The F_O defect in Br2Cs2ORb2 (I4/mmm, #139) (1 in 5) was studied in DFT (r2SCAN), where its substitution energy equals -1.81 eV. The Fe_Pt defect (site 1 of 2) in Pt3S8V (P-3m1, #164) (1 in 9) was studied in DFT (r2SCAN) (remark: doubtful: it includes the strain energy of another functional's geometry), where its substitution energy equals 0.70 eV. Within PET-MAD-S 1.6 (machine-learned potential), the Cl_S defect (next to 2 Cd and 2 Zn) in Cd3S2Se4Zn3 (Pm, #6) (1 in 4) is found to have a substitution energy of 0.39 eV. Within r2SCAN+rVV10, the Nb_V defect in CsN2V (Fd-3m, #227) (1 in 8) is found to have a substitution energy of 0.02 eV. The As_Si defect in CsCl-type FeSi (1 in 16) was studied in hybrid DFT (HSE06), where its substitution energy equals 2.72 eV. Within DFT (PBEsol), Fe substituting for Mn in MnIr2Co (P4/mmm) (1 in 8) is found to have a substitution energy of 0.48 eV. Sr substituting for In in InGaZnO4 (R3m) (1 in 4) was studied in DFT (PBEsol), where its substitution energy equals -0.28 eV. The Mn_Co defect (9-fold site) in Co2Y6Zn (Immm, #71) (1 in 8) was studied in MACE-MPA-0 (machine-learned potential), where its substitution energy equals 0.89 eV. Within r2SCAN+SOC, Ge substituting for Si (site 1 of 2) in TaSiC2 (Cm) (1 in 12) is found to have a substitution energy of 1.45 eV. The Mn_Ir defect in Ir3Y2Zn (R-3m, #166) (1 in 12) was studied in PET-OMat-S (machine-learned potential), where its substitution energy equals 0.76 eV. Within r2SCAN+SOC, the In_Al defect (10-fold site) in Al2Ni (I4/mmm, #139) (1 in 20) is found to have a substitution energy of 0.67 eV. Within PET-OMAD-S (machine-learned potential), the Hf_Sc defect (8-fold site) in AgPdPt2Sc4 (R-3m, #166) (1 in 16) is found to have a substitution energy of 0.50 eV.